Simulation summary

Within DFT-r2SCAN, the Al(In) defect in PdIn intermetallic (space group Pm-3m, #221) (1 in every 16 substituted) is found to have an electronic DOS in a window of about ±0.4 eV centered on the Fermi energy of 0.323 states/eV per atom.
Within BEEF-vdW, the Hf(Ca) defect in CaMgSn6 intermetallic (space group P4/mmm, #123) (1 in every 4 substituted) is found to have an electronic DOS in a window of about ±0.4 eV centered on the Fermi energy of 0.465 states/eV per atom.
Within MGGAC, MnCo2NiPt4 intermetallic (space group Fmm2, #42) is found to have an electronic DOS in a window of about ±0.4 eV centered on the Fermi energy of 0.655 states/eV per atom, a spin polarisation near the Fermi level of -44.90 % and a maximum local spin moment of 4.001 μ_B.
AlB2-type YB2 (space group P6/mmm, #191) was studied in r2SCAN+D3(BJ)-ATM+SOC, where its electronic DOS in a window of about ±0.4 eV centered on the Fermi energy equals 0.292 states/eV per atom.